atomic oxygen on a +4% strained Mo(110) surface
functional: r2SCAN (VASP, four layers)
adsorption energy ΔE_O at θ = 1/4 ML: -4.50 eV
ΔE_ads(O, 1/4 → 1/2 ML): -4.23 eV
differential Ead of O (θ from 1/2 to 1 ML): -3.72 eV
perpendicular O–substrate stretch at θ = 1/4 ML: 452 cm⁻¹

O_ads on Ni(111) covered with one monolayer of Tc (strain = +1.5%)
functional: HSE06 (VASP)
remark: a layer is far from its own lattice
adsorption energy ΔE_O at θ = 1/4 ML: -4.01 eV
ΔE_ads(O, 1/4 → 1/2 ML): -2.07 eV
differential Ead of O (θ from 1/2 to 1 ML): -1.71 eV
change in work function at a coverage of 1/4 monolayer: 0.37 eV

O on Ir/Co/Ir(111) (ε = -3.8%)
functional: r2SCAN (VASP, free layers: 2, k points: 12, layers: 4, spin orbit: False)
adsorption energy ΔE_O at θ = 1/4 ML: -3.21 eV
ΔE_ads(O, 1/4 → 1/2 ML): -0.633 eV
change in work function at a coverage of 1/4 monolayer: 0.09 eV
perpendicular O–substrate stretch at θ = 1/4 ML: 572 cm⁻¹

O/Ti(0001)
functional: HSE06 (our DFT code)
adsorption energy ΔE_O at θ = 1/4 ML: -6.50 eV
ΔE_ads(O, 1/4 → 1/2 ML): -6.16 eV
change in work function at a coverage of 1/4 monolayer: -0.32 eV

oxygen on Pt(111) at -2.2% strain
functional: r2SCAN (VASP)
adsorption energy ΔE_O at θ = 1/4 ML: -1.08 eV
ΔE_ads(O, 1/4 → 1/2 ML): -0.292 eV
differential Ead of O (θ from 1/2 to 1 ML): 0.906 eV
change in work function at a coverage of 1/4 monolayer: 0.11 eV

atomic oxygen on a +6.5% strained Y(0001) surface
functional: PET-MAD (a learned potential)
adsorption energy ΔE_O at θ = 1/4 ML: -7.56 eV
ΔE_ads(O, 1/4 → 1/2 ML): -7.39 eV
differential Ead of O (θ from 1/2 to 1 ML): -7.20 eV
perpendicular O–substrate stretch at θ = 1/4 ML: 199 cm⁻¹

O_ads on Ru(0001) covered with one monolayer of Re (strain = -1%)
functional: HSE06 (our DFT code)
adsorption energy ΔE_O at θ = 1/4 ML: -3.36 eV
ΔE_ads(O, 1/4 → 1/2 ML): -3.25 eV
change in work function at a coverage of 1/4 monolayer: 0.06 eV

O* on Be_ML/Co/Be(0001)
functional: PET-MAD (a learned potential)
adsorption energy ΔE_O at θ = 1/4 ML: -4.97 eV
ΔE_ads(O, 1/4 → 1/2 ML): -4.91 eV
differential Ead of O (θ from 1/2 to 1 ML): -2.16 eV
perpendicular O–substrate stretch at θ = 1/4 ML: 519 cm⁻¹